## trigonal S1 Se1 W1 (P$\bar{3}$m1), atomically thin sheet, 4 ML
PBE+D3(BJ) results
E$_{vac}$ − E$_{VBM}$: 5.18 eV